Simulation summary

Within rev-vdW-DF2, C2H5-precovered Ru(0001) (4.9 C2H5 per nm²) with adsorbed HCOO (surface cell area 1.02 nm²) (remark: the layer has a lower arrangement that the search missed; the search may have missed a lower arrangement of the layer) is found to have a nearest-neighbour O_ads–Ru_surf distance of 2.14 Å, an O-C bond length of the adsorbed species of 1.27 Å and a C-H bond length of the adsorbed species of 1.11 Å.